[harmonic transition-state theory on rev-vdW-DF2] reaction RuCl* + H* → Ru* + HCl* on Ru/Si-terminated CsCl-type RuSi(110) (remark: this method missed its lab check on barriers): log10 of the forward rate constant in s⁻¹ at 200 °C, per site at unit coverages = -3.3, log10 of the forward rate constant in s⁻¹ at 300 °C, per site at unit coverages = -0.4, log10 of the forward rate constant in s⁻¹ at 400 °C, per site at unit coverages = 1.7, log10 of the reverse reaction rate per site in s⁻¹ at unit coverages and 300 °C = 12.7
[HSE06] AlN (aluminum nitride), aluminum-site carbon (CAl), charge 0, spin 1/2, about Cs symmetry, nucleus: Al with 4 N at 1.87 to 2.00 Å, 3.08 Å from the atom with the most spin, mean of 2 alike: net spin within the atom's Voronoi cell = 0.014 electrons, PAW-sphere s spin population of the atom = 0.002 electrons, l = 1 component of the spin population in the atom's PAW sphere = 0.003 electrons, atomic d spin population ρd (PAW sphere) = 0.002 electrons
[optB88-vdW//rev-vdW-DF2] the reaction (CH3)3CNH2* → (CH3)3CNH* + H* on Mo(321) (remark: the same calculation in rev-vdW-DF2 missed its lab check): activation energy (Ea) relative to the adsorbed reactant state = 0.70 eV, transition-state energy relative to the gas-phase reactant = -0.89 eV
[ωB97X-D3(BJ)] gaseous 1,4-C6H4(NH2)2, name: 1,4-diaminobenzene: q_Hirshfeld per NH2 group = 0.02 e, Hirshfeld charge on each C atom that bears no H = 0.02 e, q_Hirshfeld per CH group = -0.02 e
[ωB97M-V//ωB97X-D3(BJ)] gas-phase dissociation GeCl(NMe2)⁻ → GeCl⁻ + NMe2 (remark: not checked against measurements): dissociation energy D_0 = 2.60 eV
[ωB97M-V//PBE0-D3(BJ)] gas-phase reaction TiCp2Cl2 + HF → TiCpFCl2 + CpH (remark: not checked against measurements; the barrier from the reactants' complex may be much higher): one-step barrier height in enthalpy at 298 K with respect to the free reactants = 132.1 kJ mol⁻¹, one-step Gibbs free energy barrier at 298 K and 1 bar relative to the separated reactants = 173 kJ mol⁻¹, one-step Gibbs free energy barrier at 500 K and 1 bar relative to the separated reactants = 203 kJ mol⁻¹, one-step Gibbs free energy barrier at 700 K and 1 bar relative to the separated reactants = 232 kJ mol⁻¹
[LAK on r2SCAN geometries] InGaZnO4 (amorphous), In atom (neighbours O at 2.07, 2.11, 2.14, 2.17 and 2.20 Å; nearest metal Zn at 3.06 Å; 2.31 Å from the defect) at an O vacancy (charge +2; the missing O was bonded to 2 In, 1 Ga and 1 Zn; nearest metals In at 2.3 Å, Zn at 2.4 Å, In at 2.5 Å, Ga at 2.8 Å and Zn at 3.3 Å) (remark: such values missed their lab check, which had only other elements; a learned potential made the glass): ¹¹⁵In quadrupolar coupling constant C_Q = 154 MHz, quadrupole asymmetry parameter η = 0.14
[ωB97M-V//ωB97X-D3(BJ)] gas-phase dissociative electron attachment e⁻ + ZrEtCl → ZrEt + Cl⁻ (remark: not checked against measurements; a ground state's spin is unsure): 0 K thermochemical limit for the reaction = 1.68 eV
[ωB97M-V//ωB97X-D3(BJ)] gaseous Mo(PF3)⁻, quartet, anion of: (trifluorophosphine)molybdenum (remark: the doublet is spin-contaminated, so the true gap may differ much; a ground state's spin is unsure; spin-contaminated): electronic spin-state splitting E_doublet − E_quartet = 0.26 eV
[PBE0-D3(BJ)] the gas-phase reaction MoBr5 + NH3 → MoBr4(NH2) + HBr (remark: not checked against measurements; the barrier from the reactants' complex may be much higher): one-step barrier height in enthalpy at 298 K with respect to the free reactants = 23.3 kJ mol⁻¹, ΔS^‡ of the elementary step at 298 K and 1 bar, vs. separated reactants = -161 J/(mol K)
[dielectric-dependent range-separated hybrid r2SCAN] adsorbed Al atom (Al_ad) on free-standing monolayer 1T-HfS2 (remark: such values missed their lab check): (+2/+1) charge transition level above the VBM = 1.38 eV, (+2/+1) charge transition level below the CBM = 1.68 eV, ε(+2/+1) − E_vac = -6.12 eV
[transition-state theory on r2SCAN-D4//PBE0-D3(BJ) with Lindemann falloff] gas-phase reaction CH3CHNH → CH3CN + H2 (remark: the same calculation in ωB97M-V missed its lab check on main-group rates): log10(k_uni/s⁻¹) at 300 °C, 100 Pa N2 buffer gas = -20.1
[r2SCAN + T-matrix and Boltzmann transport] α-Al2O3 in R-3c, Er on Al's site, neutral, 1e20 defects/cm³, averaged over directions (remark: this method missed its lab check; may not be converged in the phonon mesh): 200 K lattice thermal conductivity = 39.5 W/(m·K), 400 K lattice thermal conductivity = 20.1 W/(m·K), 600 K lattice thermal conductivity = 14.0 W/(m·K)
[r2SCAN on r2SCAN+rVV10 geometries] silicon (100) surface (2×1) whose dimers each carry one hydrogen atom and one OH group, with all the groups on the same side of the row, Hf atom (bonded to 4 I, and to O of the surface) of intact adsorbed HfI4, surface coverage 0.85 nm⁻²: Bader charge on Hf in the ground state = 2.08 e
[HSE06] rhombohedral lanthanum aluminate, aluminum-site copper (CuAl), ground-state structure at each charge state q (remark: rough, as the host's stress is far from linear; not checked against measurements): ΔEf (q = -2, EF = E_VBM) at a hydrostatic volume change ΔV/V0 = -1.5% = 282 meV, ΔEf (q = -2, EF = E_VBM) at a hydrostatic volume change ΔV/V0 = +1.5% = -280 meV, strain-induced shift in formation energy under +2% in-plane biaxial strain on (001), q = -2, EF = E_VBM = -852 meV, change in defect formation energy at -1% strain under uniaxial stress along [100] for charge state -2, most favorable orientation, Fermi level at the VBM = -95 meV, change in defect formation energy at +1% strain under uniaxial stress along [100] for charge state -2, most favorable orientation, Fermi level at the VBM = -148 meV
[PBE0-D3(BJ)] gas-phase reaction Ge(Me-amd)2 → Ge(Me-amd) + Me-amd, Me-amd: N,N'-dimethylacetamidinato (remark: not checked against measurements): bond dissociation enthalpy, ΔH_298 = 282.7 kJ mol⁻¹, reaction entropy change at 298 K, 1 bar = 199 J/(mol K)
[B2GP-PLYP-D3(BJ)//ωB97X-D3(BJ)] gas-phase ion-pair formation e⁻ + NiCl2(py) → NiCl(py)⁺ + Cl⁻ + e⁻, py: pyridine (remark: not checked against measurements): 0 K thermochemical limit for the reaction = 7.13 eV
[scalar-relativistic Hartree-Fock] isolated P⁰–Cu⁰ atom pair, lowest electronic state found, relative to the separated-atom limit (remark: not checked against measurements): V(r = 1.8 Å) = 1.269 eV, V(r = 2 Å) = 0.046 eV
[r2SCAN] W-site Hf in amorphous W2N, unweighted average over sites (remark: not checked against measurements; a learned potential made the glass): substitution energy relative to bulk Hf and bulk W = -0.76 eV
[DD-r2SCAN] 4H-silicon carbide in P63mc, tungsten interstitial defect (W(i)), ground-state structure at each charge state q (remark: not checked against measurements): lowest principal elastic dipole moment at charge 0 (positive sign: defect expands the lattice) = 6.9 eV, P2 (q = 0), elastic dipole tensor eigenvalue with P1 ≤ P2 ≤ P3 (positive for expansion) = 29.6 eV, maximum eigenvalue of the elastic dipole tensor Pij for q = 0 (positive = expansive) = 29.6 eV
[r2SCAN + spin-orbit coupling + Boltzmann transport with a constant mean free path] AgTi2 in I4/mmm, cell and coordinates from the r²SCAN meta-GGA (remark: the same calculation in r2SCAN missed its lab check): apparent carrier concentration from the magnitude of the mean Hall coefficient at 295 K = 4.93 ×10²² cm⁻³, Hall mobility per nm of mean free path at 295 K = 0.867 cm²/Vs
[r2SCAN] an extra O atom in amorphous WN, in one cell, at the most stable site, with nearby atoms W 1.99, W 2.11, W 2.17, W 2.18 Å away (remark: a learned potential made the glass): O vib. freq. (lowest of 3, fixed host) = 397 1/cm, intermediate of the three vibrational eigenfrequencies of the O atom in a static host = 508 1/cm, ω_max of the three O vibrational modes in the frozen-host approximation = 628 1/cm
[ωB97M-V//ωB97X-D3(BJ)] gaseous SeO3, name: selenium trioxide (remark: not checked against measurements): adiabatic IP = 12.50 eV, electron affinity (vertical) = 1.57 eV, VDE (anion) = 4.31 eV
[r2SCAN-D4//PBE0-D3(BJ)] gas-phase reaction Si(OEt)4 → SiH(OEt)3 + MeCHO (remark: not checked against measurements): ΔH_rxn at 298 K = 185.7 kJ mol⁻¹